Calculated properties

At the LAK on r2SCAN geometries level, an O atom (bonded to 1 In and 3 Zn; 2.91 Å from the defect) at an O vacancy with one H 2.7 Å away (charge -1; as H on metal; the missing O was bonded to 1 In and 3 Zn; the metals nearest to the vacant site are Zn at 1.6 Å, Zn at 1.8 Å, In at 2.0 Å, Zn at 2.2 Å and Zn at 3.1 Å) in amorphous phase of In-Ga-Zn-O with 5:1:6 cation stoichiometry (remark: such values missed their lab check; a learned potential made the glass; it may ionize in a larger cell; metals trap two of the electrons, and in HSE06 such forms are almost never as stable as charge +1) shows a quadrupole coupling C_Q of ¹⁷O of 2.56 MHz.
According to r2SCAN+rVV10, an O dangling bond (backed by one Hf) with Cl in place of the O near the interface of amorphous HfO2 on monolayer MoS2 (2.0 Å into the amorphous HfO2 from interface 1) (remark: one site in one model; shallow levels aren't counted) has a stable charge across the gap of monolayer MoS2 of 0.00 e.